Calculated properties

Q: What does r²SCAN with HSE06 band edges give for P vacancy in MgSiP2 [Pna21] (site 4a at 0.1 0.15 0.4) (remark: further charges may be stable)?
A: The transition level above valence band (0/-1) is 1.58 eV and the transition level below conduction band (0/-1) is 0.97 eV.